{"compound": "SrAl2S4", "space_group": "Fddd, orthorhombic", "system": "(1 1 3)-oriented surface", "method": "DFT-r2SCAN", "surface energy σ [J/m2]": 0.57}
{"compound": "Y3CSb", "space_group": "P4/mbm, tetragonal", "method": "rev-vdW-DF2", "theoretical density [g/cc]": 5.83, "decomposition energy (negative if stable) [meV/atom]": 15, "electronic density of states at the Fermi level N(EF) [per eV per atom]": 0.78}
{"compound": "CoScTe", "space_group": "F-43m, cubic", "method": "DFT-r2SCAN", "calculated band gap [eV]": 1.05}
{"compound": "CuMg2AlSe4", "space_group": "I-4, tetragonal", "system": "carriers: electrons", "method": "PBEsol, with HSE06's band energies", "μe (best axis, full e–ph matrix elements) [cm² V⁻¹ s⁻¹]": 570, "basal-plane electron mobility (tetragonal, trigonal or hexagonal crystal) [cm² V⁻¹ s⁻¹]": 570, "electron mobility μe in the [001] direction [cm² V⁻¹ s⁻¹]": 560, "n-type weighted mobility μn(md*/m0)^(3/2) [cm² V⁻¹ s⁻¹]": 46, "momentum relaxation time τm of electrons [fs]": 63, "n-type Seebeck coefficient magnitude predicted by that model for 10¹⁸ carriers/cm³ [μV/K]": 240}
{"compound": "SrHfP2", "space_group": "R-3m, rhombohedral", "method": "DFT-r2SCAN", "theoretical density [g/cc]": 5.99, "decomposition energy (negative if stable) [meV/atom]": -57, "cohesion energy [eV atom⁻¹]": 5.13, "electronic density of states at the Fermi level N(EF) [per eV per atom]": 0.09}
{"compound": "chalcopyrite AgInTe2", "system": "temperature: 300, grain: 20, mass of: Ag, mass: 197.0", "method": "Boltzmann equation in r2SCAN, with Ag's mass set to 197", "average lattice thermal conductivity at 300 K for a grain size of 20 nm (BTE, r2SCAN, atomic mass of one element modified) [W m-1 K-1]": 0.40}
{"compound": "orthorhombic CaSnO3", "method": "HSE06, with a core hole and no reference", "mean EB(O 1s) from core-hole HSE06 [eV]": 526.19}
{"compound": "CdAlBiTe", "space_group": "R3m, rhombohedral", "method": "DFT-HSE06", "static dielectric constant κ": 13.5}
{"compound": "Sc4O", "space_group": "Cmm2, orthorhombic", "method": "DFT-r2SCAN", "theoretical density [g/cc]": 3.36, "decomposition energy (negative if stable) [meV/atom]": 20, "cohesion energy [eV atom⁻¹]": 5.06, "electronic density of states at the Fermi level N(EF) [per eV per atom]": 0.60}
{"compound": "ordered Mg0.5Cd0.5Te0.25Se0.75", "space_group": "P-4m2, tetragonal", "method": "r2SCAN+rVV10", "total magnetic moment per atom [μB per atom]": 0.00}
{"compound": "Ag2MgGeO4", "space_group": "Pc", "system": "temperature: 300", "method": "DFT-r2SCAN", "κph ∥ c (300 K, BTE, r2SCAN) [W m-1 K-1]": 0.78}
{"compound": "Ba2CeAg2S5", "space_group": "C2/m", "method": "AMSET (on HSE06's bands)", "electron mobility (μe) in the PD [cm² V⁻¹ s⁻¹]": 0.7, "μp in the photodiode [cm² V⁻¹ s⁻¹]": 16.0}
{"compound": "MnFe8", "space_group": "I4/mmm, tetragonal", "method": "r2SCAN, harmonic", "phonon cutoff frequency from r2SCAN [cm⁻¹]": 307, "r2SCAN frequency of the softest cell-doubling mode (imaginary shown as negative) [cm⁻¹]": 66, "upper-to-lower edge frequency ratio of the lowest phonon band gap (r2SCAN, 1 if no gap)": 1, "CV per unit volume at 298 K (r²SCAN, harmonic) [MJ/(m³·K)]": 3.179}
{"compound": "Y3GeS2", "space_group": "P-3m1, trigonal", "method": "DFT-r2SCAN", "ΔHf [eV atom⁻¹]": -1.88}
{"compound": "MgSiF6", "space_group": "R-3, rhombohedral", "method": "DFT-r2SCAN", "total magnetic moment per atom [μB per atom]": 0.00}
{"compound": "ternary skutterudite Ge3Ir2Se3", "system": "(0001)-oriented surface", "method": "r2SCAN+rVV10", "surface energy σ [J/m2]": 1.26}